iron rhodium fluoride (FeRhF$_{6}$) (space group R-3); r2SCAN+U; hole mass (in the ab plane) 11 m_e; hole mass (along c) 6.1 m_e
LiTlO (space group Pmmn); r2SCAN+rVV10; hole mass (along c) 0.44 m_e; hole mass (along a) 2.0 m_e; hole mass (along b) 2.9 m_e
barium aluminum molybdenum oxide (Ba$_{2}$AlMoO$_{6}$) (space group I4/mmm); r2SCAN+U; hole mass (in the ab plane) 2.1 m_e; hole mass (along c) 6.7 m_e
cesium rubidium calcium fluoride (CsRb$_{2}$CaF$_{5}$) (space group Immm); r2SCAN; hole mass (along b) 3.9 m_e; hole mass (along a) 31 m_e; hole mass (along c) 50 m_e
calcium bismuth oxide (Ca$_{2}$Bi$_{10}$O$_{17}$) (space group Cm); r2SCAN+rVV10; hole mass (along a) 3.4 m_e; hole mass (along b) 8.6 m_e
ordered Cs$_{0.5}$Rb$_{1.5}$S (space group P-4m2); r2SCAN+rVV10; hole mass (in the ab plane) 4.0 m_e; hole mass (along c) 2.2 m_e
KTeS$_{3}$ (space group P-1); r2SCAN+rVV10; hole mass (at 11° from [101]) 1.4 m_e; hole mass (at 7° from [10−1]) 2.9 m_e; hole mass (at 7° from the normal to the ac plane) 12 m_e
LaY$_{3}$B$_{4}$O$_{12}$ (space group R32); r2SCAN; hole mass (in the ab plane) 2.2 m_e; hole mass (along c) 2.7 m_e
praseodymium scandium sulfide (PrScS$_{3}$) (space group Pnma); r2SCAN; hole mass (along b) 0.34 m_e; hole mass (along c) 1.3 m_e; hole mass (along a) 1.5 m_e
C$_{12}$H$_{9}$Cl$_{3}$INO (space group P-1); r2SCAN+rVV10; hole mass (at 5° from a) 6.3 m_e; hole mass (at 16° from [011]) 32 m_e
cobalt fluoride (Co$_{2}$F$_{5}$) (space group P-1); r2SCAN+U; hole mass (at 23° from the normal to the bc plane) 26 m_e; hole mass (at 17° from [1−1−1]) 38 m_e
SrGeN$_{2}$ (space group P2$_{1}$/c); r2SCAN; hole mass (at 19° from the normal to the ab plane) 2.0 m_e; hole mass (along b) 2.8 m_e; hole mass (at 19° from a) 4.0 m_e